## the reaction RuF4* → RuF3* + F* on Ru(0001)
r2SCAN+rVV10//rev-vdW-DF2 results
remark: the same calculation in rev-vdW-DF2 missed its lab check
activation barrier from the adsorbed reactant: 0.31 eV

## dissociation of adsorbed H2 into 2 adsorbed H atoms on Mo(110) at an O precoverage of 10.7 nm⁻², 1.12 nm² cell
rev-vdW-DF2 results
remark: this method missed its lab check on clean surfaces' barriers; the layer has a lower arrangement that the search missed
activation barrier from the adsorbed reactant: 0.18 eV
energy of the transition state relative to the gas-phase reactant: -0.08 eV
energy of the transition state less that on the clean surface, both relative to the gas: 0.25 eV

## the reaction cyclo[C(O)CCHCH2CCHCHCH2]* → cyclo[CCCH2CHCHCCH2CH]* + O* on Rh(211)
optB88-vdW//rev-vdW-DF2 results
remark: the same calculation in rev-vdW-DF2 missed its lab check
activation barrier from the adsorbed reactant: 0.80 eV